DFT-HSE06 predicts that triclinic CuLiP6O16 (space group P1) has a calculated least direct gap of 3.29 eV.
DFT-r2SCAN gives monoclinic Pt5Fe2 (space group C2/c) a bulk modulus of 231 GPa.
the study of a defect in DD-RSH-CAM (with r2SCAN's lattice and size correction) gives phosphorus incorporated on the tellurium sublattice (PTe) in tetragonal BeMgTe2 (space group I-42d) a defect's donor level by DD-RSH-CAM, below the conduction-band bottom of 2.78 eV, a defect's acceptor level by DD-RSH-CAM, above the valence-band top of 0.64 eV and a defect's deepest level by DD-RSH-CAM, from the nearer band edge of 0.64 eV.
DFT-r2SCAN gives monoclinic SnHfO4 (space group P2/c) a volume of 12.1 Å³ per atom.
DFT-r2SCAN gives trigonal TaTi2N3 (space group P-3m1) a shear modulus of 174 GPa and a Young's modulus of 439 GPa.
DFT-r2SCAN predicts that the (001) face of tetragonal PbCoWTa (space group I4/mmm) has a surface energy of 0.10 J/m².
r2SCANh gives triclinic In8Cu16PbB7Se31Cl (space group P1) a formation energy of -0.41 eV per atom.
DFT-r2SCAN gives InAlO3 (space group Pnma) a shear modulus of 118 GPa and a Young's modulus of 301 GPa.
DFT-PBEsol gives trigonal TiCr2N2H (space group P-3m1) a formation energy of -0.91 eV per atom.
DFT-r2SCAN predicts that Bi3TiF13 (space group P63/mcm) has a formation energy of -2.87 eV per atom.
r2SCAN+rVV10 predicts that trigonal Sn2Ta3HfC3 (space group P3m1) has a net magnetic moment of 0.00 μB per atom.
HSE06+TS (on r2SCAN+rVV10's structures) predicts that rhombohedral Ti21ZnLi2Se42I (space group R3) (scheme: MBD-FI, parts: layers) (remark: unreliable with an alkali metal) has an exfoliation energy in HSE06+TS of 8.4 meV/Å².
r2SCANh gives orthorhombic Cu2NaKTeS (space group Pmmn) a volume of 30.1 Å³ per atom.
DFT-r2SCAN predicts that the (001) face of monoclinic Sc8Rb3S12 (space group P2/m) has a work function of 1.05 eV.
DFT-r2SCAN gives BaCeO3 (space group Imma) a shear modulus of 49 GPa and a Young's modulus of 129 GPa.
the study of a defect (r2SCAN+rVV10, against HSE06's band edges) predicts that phosphorus incorporated on the sulfur sublattice (PS) in monoclinic YKSiS4 (space group P21) has a defect's formation energy in mid-gap, under the growth that favours it of 1.44 eV.
DD-RSH-CAM predicts that pyrochlore Hf2Dy2O7 (remark: 4f levels left out) has a calculated excess of the least direct gap over the band gap by DD-RSH-CAM of 0.04 eV.
DFT-r2SCAN gives hexagonal InTlPt2 (space group P-6m2) a formation energy of -0.40 eV per atom.
HSEsol gives triclinic Bi16Ge2Si10O49 (space group P1) a net magnetic moment of 0.00 μB per atom.
r2SCAN+U gives cubic Fe4Cu3LaO12 (space group Im-3) a formation energy of -1.62 eV per atom.
DFT-r2SCAN predicts that hydrogen at an interstitial site (H_{i}) in monoclinic RuGe2 (space group C2/m) has a change of the cell's net moment with one H atom added of 0.00 μB.
the study of adsorption in HSE06 (starting from r2SCAN's structures) predicts that the (001) surface of Bi2CuO4 (space group P4/ncc) (slab: large) has an adsorption energy of OH by HSE06 of 1.50 eV.
DFT-r2SCAN predicts that the (001) face of monoclinic InAgGeSe2S2 (space group C2) has a surface energy of 0.41 J/m².
DFT-HSE06 gives monoclinic PdCsSe (space group C2/m) a calculated band gap of 0.00 eV.